Task: estimate the r²SCAN result for the Zn 2p XPS peak of chalcopyrite zinc germanium arsenide (reference: zinc, in space group 194).
Answer: binding energy below the valence band edge 1021.55 eV, chemical shift of the core level -0.25 eV, ΔBE (initial-state contribution) -0.80 eV and final-state contribution to the core-level shift 0.55 eV

Task: estimate the r²SCAN result for the V 2p core level of zircon-type LuVO4 (I41/amd) (reference: vanadium, in space group 229).
Answer: binding energy below the valence band edge 514.25 eV, chemical shift of the core level 2.15 eV, ΔBE (initial-state contribution) 0.05 eV and final-state contribution to the core-level shift 2.10 eV

Q: What does HSE give for the S 2p3/2 core level of Zn4SeS3 (P-43m)?
A: The binding energy below the valence band edge is 160.43 eV.

Q: What does HSE give for the O 1s XPS peak of Ge3O8Sr2 (#12)?
A: The binding energy below the valence band edge is 526.81 eV.

Q: What does HSE give for the Cu 2p3/2 XPS peak of chalcopyrite copper aluminum diselenide (#122)?
A: The binding energy below the valence band edge is 929.50 eV.

Q: What does HSE give for the O 1s XPS peak of Ca2CrNbO6 (#14)?
A: The binding energy below the valence band edge is 527.13 eV.

Q: What does HSE give for the Cd 3d5/2 XPS peak of CdMg2S3 (#43)?
A: The binding energy below the valence band edge is 401.06 eV.

Task: estimate the HSE result for the O 1s XPS peak of BaZrO3 (barium zirconate) (#140).
Answer: binding energy below the valence band edge 526.16 eV

Q: What does HSE give for the Rh 3d5/2 XPS peak of Rh2S3 (rhodium(III) sulfide) (#60)?
A: The binding energy below the valence band edge is 306.24 eV.

Task: estimate the r²SCAN result for the Y 3d XPS peak of O12WY6 (#148) (reference: yttrium, in space group 194).
Answer: binding energy below the valence band edge 154.69 eV, chemical shift of the core level -1.11 eV, ΔBE (initial-state contribution) -3.49 eV and final-state contribution to the core-level shift 2.38 eV

Q: What does r²SCAN give for the N 1s XPS peak of hexagonal antiperovskite Ba3BiN (reference: TiN, in space group 225)?
A: The binding energy below the valence band edge is 394.37 eV, the chemical shift of the core level is -2.80 eV, the ΔBE (initial-state contribution) is -2.68 eV and the final-state contribution to the core-level shift is -0.12 eV.

Task: estimate the HSE result for the Sb 3d5/2 core level of rhombohedral Sb2Te3 (R-3m).
Answer: binding energy below the valence band edge 526.16 eV

Q: What does HSE give for the V 2p3/2 XPS peak of F6VZr (#225)?
A: The binding energy below the valence band edge is 511.32 eV.

Q: What does HSE give for the Ba 3d5/2 core level of Ba3SiO5 (I4/mcm)?
A: The binding energy below the valence band edge is 774.08 eV.

Task: estimate the HSE result for the Y 3d5/2 core level of Ba5Y8Mn4O21 (I4/m).
Answer: binding energy below the valence band edge 154.86 eV

Q: What does r²SCAN give for the Ti 2p core level of cubic SrTiO3 (Pm-3m) (reference: titanium, in space group 194)?
A: The binding energy below the valence band edge is 455.45 eV, the chemical shift of the core level is 1.65 eV, the ΔBE (initial-state contribution) is -0.13 eV and the final-state contribution to the core-level shift is 1.79 eV.

Q: What does HSE give for the Ga 2p3/2 XPS peak of ZnInGaO4 (indium gallium zinc oxide) (#63)?
A: The binding energy below the valence band edge is 1112.13 eV.

Q: What does HSE give for the Mn 2p3/2 XPS peak of MnSeO4 (manganese selenate) (#63)?
A: The binding energy below the valence band edge is 638.04 eV.

Q: What does r²SCAN give for the Sb 3d core level of La3Au3Sb4 (I-43d) (reference: antimony, in space group 166)?
A: The binding energy below the valence band edge is 527.21 eV, the chemical shift of the core level is -0.99 eV, the ΔBE (initial-state contribution) is -1.19 eV and the final-state contribution to the core-level shift is 0.20 eV.

Task: estimate the HSE result for the S 2p3/2 XPS peak of Be2S3Zn (#43).
Answer: binding energy below the valence band edge 160.38 eV

Q: What does r²SCAN give for the S 2p XPS peak of SO3 (sulphur trioxide) (#14) (reference: 2H-TaS2, in space group 194)?
A: The binding energy below the valence band edge is 166.97 eV, the chemical shift of the core level is 6.16 eV, the ΔBE (initial-state contribution) is 3.65 eV and the final-state contribution to the core-level shift is 2.52 eV.

Q: What does HSE give for the P 2p3/2 core level of Ga4AsP3 (P-43m)?
A: The binding energy below the valence band edge is 128.09 eV.

Task: estimate the HSE result for the O 1s core level of Pb4Zr3TiO12 (I4mm).
Answer: binding energy below the valence band edge 526.79 eV

Task: estimate the r²SCAN result for the Sb 3d core level of zinc-blende GaSb (F-43m) (reference: antimony, in space group 166).
Answer: binding energy below the valence band edge 527.80 eV, chemical shift of the core level -0.40 eV, ΔBE (initial-state contribution) -0.76 eV and final-state contribution to the core-level shift 0.36 eV

Task: estimate the HSE result for the O 1s XPS peak of beta-platinum dioxide.
Answer: binding energy below the valence band edge 528.28 eV

Task: estimate the r²SCAN result for the Ni 2p XPS peak of ilmenite nickel(II) titanate (reference: NiAl, in space group 221).
Answer: binding energy below the valence band edge 853.29 eV, chemical shift of the core level 0.49 eV, ΔBE (initial-state contribution) -0.80 eV and final-state contribution to the core-level shift 1.29 eV

Q: What does HSE give for the S 2p3/2 XPS peak of Bi2In4S9 (#11)?
A: The binding energy below the valence band edge is 159.74 eV.

Q: What does r²SCAN give for the O 1s core level of Ca3IrO6 (R-3) (reference: IrO2, in space group 136)?
A: The binding energy below the valence band edge is 528.00 eV, the chemical shift of the core level is -2.00 eV, the ΔBE (initial-state contribution) is -2.86 eV and the final-state contribution to the core-level shift is 0.85 eV.

Task: estimate the r²SCAN result for the O 1s XPS peak of InOF (indium oxyfluoride) (#70) (reference: IrO2, in space group 136).
Answer: binding energy below the valence band edge 528.15 eV, chemical shift of the core level -1.85 eV, ΔBE (initial-state contribution) -3.40 eV and final-state contribution to the core-level shift 1.55 eV

Q: What does HSE give for the Ba 3d5/2 XPS peak of perovskite barium stannate?
A: The binding energy below the valence band edge is 772.87 eV.

Q: What does HSE give for the Cu 2p3/2 core level of T′-La2CuO4 (I4/mmm)?
A: The binding energy below the valence band edge is 929.60 eV.

Q: What does HSE give for the O 1s XPS peak of α-quartz silica (#154)?
A: The binding energy below the valence band edge is 527.84 eV.